Computed values

Compound & Case & Theory & Remark & Result \\
\hline
cation-codoped polar orthorhombic HfO2 containing Sr (3.12% of cation sites) and Nb (6.25% of cation sites) & stress-free, single Hf29Nb2SrO64 special quasirandom structure, collective polarization reversal through the nonpolar tetragonal intermediate & r2SCAN+rVV10 & - & saddle-point volume per cation site 33.46 Å3; calculated band gap Eg (at the transition state) 3.7 eV \\
vacancy-compensated Lu-doped Pca2₁ HfO2, Lu on 6.25% of cation sites and vacancies on 1.56% of O sites & (111) thin film, in-plane biaxial strain 0%, one Hf30Lu2O63 quasirandom supercell, homogeneous ferroelectric switching along the polar/spacer layer-exchange path & r2SCAN+rVV10 & - & saddle-point volume per cation site 33.25 Å3; calculated band gap Eg (at the transition state) 4.3 eV \\
polar o-Hf0.5Zr0.5O2 with 12.5% of the cations replaced by Ti & (001) thin film, in-plane biaxial strain -2%, one Hf14Zr14Ti4O64 quasirandom supercell, homogeneous ferroelectric switching along the polar/spacer layer-exchange path & r2SCAN+rVV10 & - & saddle-point volume per cation site 32.03 Å3; calculated band gap Eg (at the transition state) 3.4 eV \\
polar orthorhombic (Pca21) ZrO2 & (011) film at -2% biaxial strain, uniform polarization reversal with the polar and spacer layers swapping roles & r2SCAN+rVV10 & - & saddle-point volume per cation site 33.36 Å3; calculated band gap Eg (at the transition state) 4.6 eV \\
vacancy-compensated Ba-doped Pca2₁ Hf0.5Zr0.5O2, Ba on 3.12% of cation sites and vacancies on 1.56% of O sites & film orientation (111), 0% biaxial strain, single quasi-random Zr16Hf15BaO63 supercell, lowest unconstrained path located for switching 32 formula units & r2SCAN+rVV10 & - & saddle-point volume per cation site 34.17 Å3; calculated band gap Eg (at the transition state) 4.3 eV \\
cation-codoped polar orthorhombic HfO2 containing Mg (6.25% of cation sites) and Ta (12.5% of cation sites) & σ = 0, Hf26Ta4Mg2O64 SQS (one configuration), homogeneous P reversal through Pbcm, O anions traversing the metal planes & r2SCAN+rVV10 & - & saddle-point volume per cation site 31.99 Å3; calculated band gap Eg (at the transition state) 3.6 eV \\
Ca-doped GaN in the planar-constrained layered hexagonal phase (18.8% cation substitution, compensating vacancies at 6.25% of N sites) & fully relaxed Ga39Ca9N45 supercell, one special quasi-random structure & r2SCAN+rVV10 & - & volume per cation site 23.78 Å3; lattice parameter ratio c/a 1.401 \\
antipolar orthorhombic (Pbca) ZrO2 co-doped with 3.12 cat.% Sr and 3.12 cat.% W & fully relaxed Zr30SrWO64 supercell, one special quasi-random structure & r2SCAN+rVV10 & - & volume per cation site 33.83 Å3 \\
cation-codoped polar orthorhombic Hf0.5Zr0.5O2 containing Al (9.38% of cation sites) and V (9.38% of cation sites) & fully relaxed Hf13Zr13Al3V3O64 supercell, one special quasi-random structure & r2SCAN+rVV10 & - & volume per cation site 33.02 Å3; mean polar shift of the anions from ideal fluorite positions 0.183 Å \\
zinc blende BeO doped with 16.7% Zn on the cation sites & fully relaxed Be40Zn8O48 supercell, one special quasi-random structure & r2SCAN+rVV10 & - & volume per cation site 15.04 Å3 \\
polar orthorhombic (Pca21) Hf0.5Zr0.5O2 with La on 3.12% of the cation sites and H on 1.56% of the anion sites & σ = 0, Zr16Hf15LaO63H SQS (one configuration), homogeneous P reversal through Pbcm, O anions traversing the metal planes & r2SCAN+rVV10 & - & saddle-point volume per cation site 33.04 Å3; calculated band gap Eg (at the transition state) 4.5 eV \\
wurtzite AlN with Ca on 25% of the cation sites and Sn on 25% of the cation sites & stress-free, one quasi-random Al24Ca12Sn12N48 cell, uniform polarization reversal through the layered hexagonal structure & r2SCAN+rVV10 & - & saddle-point volume per cation site 24.94 Å3; c/a ratio at the saddle point 1.275; calculated band gap Eg (at the transition state) 0.7 eV \\
polar orthorhombic (Pca21) Hf0.5Zr0.5O2 with La on 6.25% of the cation sites, Gd on 6.25% of the cation sites and compensating vacancies on 3.12% of the O sites & stress-free, one quasi-random Hf14Zr14La2Gd2O62 cell & r2SCAN+rVV10 & - & volume per cation site 34.70 Å3; mean polar shift of the anions from ideal fluorite positions 0.237 Å \\
Y+P co-substituted HfO2 with the tetragonal P42/nmc structure (cation-site fractions: 6.25% Y, 6.25% P) & fully relaxed Hf28Y2P2O64 supercell, one special quasi-random structure & r2SCAN+rVV10 & the tetragonal cell is distorted, and is tetragonal only on average & volume per cation site 33.33 Å3 \\
polar orthorhombic (Pca21) Hf0.5Zr0.5O2 with Er on 6.25% of the cation sites and compensating vacancies on 1.56% of the O sites & (001) film at -2% biaxial strain, one quasi-random Hf15Zr15Er2O63 cell, lowest unconstrained path found for polarization reversal in 32 formula units & r2SCAN+rVV10 & 4f levels left out & saddle-point volume per cation site 33.07 Å3; calculated band gap Eg (at the transition state) 4.0 eV \\
rocksalt-structured AlN with 16.7% of its cation sites taken by Be and 16.7% by Zr & fully relaxed Al32Be8Zr8N48 supercell, one special quasi-random structure & r2SCAN+rVV10 & - & volume per cation site 18.01 Å3 \\
polar orthorhombic (Pca21) HfO2 with Y on 6.25% of the cation sites and compensating vacancies on 1.56% of the O sites & clamped to the polar phase's (001) plane at -1% biaxial strain, in its own lowest orientation, one quasi-random Hf30Y2O63 cell & r2SCAN+rVV10 & - & volume per cation site 33.03 Å3; mean in-plane stress (tensile positive) -4.8 GPa \\
cation-codoped polar orthorhombic HfO2 containing La (6.25% of cation sites) and Nb (6.25% of cation sites) & lattice-matched to the polar phase's (001) plane under 0% biaxial strain, own minimum-energy orientation, cation disorder from a single Hf28La2Nb2O64 SQS & r2SCAN+rVV10 & - & volume per cation site 33.78 Å3; mean in-plane stress (tensile positive) 0.0 GPa \\
antipolar orthorhombic (Pbca) Hf0.5Zr0.5O2 with uncompensated vacancies on 1.56% of the O sites & clamped to the polar phase's (001) plane at +2% biaxial strain, in its own lowest orientation, one quasi-random Hf16Zr16O63 cell & r2SCAN+rVV10 & - & volume per cation site 33.92 Å3; mean in-plane stress (tensile positive) 7.7 GPa \\
antipolar orthorhombic (Pbca) Hf0.5Zr0.5O2 co-doped with 6.25 cat.% Y and 6.25 cat.% Ta & lattice-matched to the polar phase's (001) plane under +2% biaxial strain, own minimum-energy orientation, cation disorder from a single Hf14Zr14Y2Ta2O64 SQS & r2SCAN+rVV10 & - & volume per cation site 34.12 Å3; mean in-plane stress (tensile positive) 7.6 GPa \\
Mg+Ge co-substituted GaN in the zinc blende structure (cation site fractions: Mg 8.33%, Ge 8.33%) & fully relaxed Ga40Mg4Ge4N48 supercell, one special quasi-random structure & r2SCAN+rVV10 & - & volume per cation site 22.77 Å3 \\
Ca+W co-substituted HfO2 with the tetragonal P42/nmc structure (cation-site fractions: 6.25% Ca, 6.25% W) & fully relaxed Hf28Ca2W2O64 supercell, one special quasi-random structure & r2SCAN+rVV10 & the tetragonal cell is distorted, and is tetragonal only on average & volume per cation site 33.59 Å3 \\
antiferroelectric orthorhombic (Pbca) HfO2 doped with nitrogen at 3.12% of the anion sites and compensated by vacancies at 1.56% of the oxygen sites & in its most stable orientation for a coherent match to the (111) plane of the polar polymorph under -2% biaxial strain, Hf32O61N2 supercell & r2SCAN+rVV10 & - & volume per cation site 32.33 Å3; mean in-plane stress (tensile positive) -8.3 GPa \\
polar orthorhombic (Pca21) Hf0.5Zr0.5O2 with Sc on 3.12% of the cation sites and P on 3.12% of the cation sites & stress-free, one quasi-random Hf15Zr15ScPO64 cell, uniform polarization reversal with oxygen crossing the cation planes, through Pbcm & r2SCAN+rVV10 & - & saddle-point volume per cation site 32.76 Å3; calculated band gap Eg (at the transition state) 4.2 eV \\